DFT results

According to r2SCAN, intermetallic CaPt$_{4}$Ga$_{2}$ (space group No. 136) (remark: metallic, and in good metals electrons carry most of the heat) has a B/G of 3.12, a speed of sound (longitudinal) of 4.20 km s⁻¹, a transverse elastic wave velocity v$_{t}$ of 1.99 km s⁻¹, a Debye sound velocity v$_{D}$ of 2.24 km s⁻¹, a Debye temperature of 258 K and a theoretical minimum κ$_{L}$ of 0.68 W m-1 K-1.
At the r2SCAN level, the rubidium thallium plutonium fluoride RbTlPuF$_{6}$ (space group No. 163) shows a m*$_{DOS}$ (electrons) of 19 m₀, an effective density of states for electrons at T = 300 K of 2.1e+21 cm^-3, an E(next same-spin CB) − E(lowest CB) of 0.00 eV, an energy distance to the bottom of the conduction band of opposite spin of 0.98 eV, a density of states effective mass of holes of 15 m₀ and an effective density of states in the valence band at 300 K of 1.5e+21 cm^-3.